Computed values

Mg2AgGaTe4 in I-42m | DFT (r2SCAN) | CBM effective mass 0.17 m0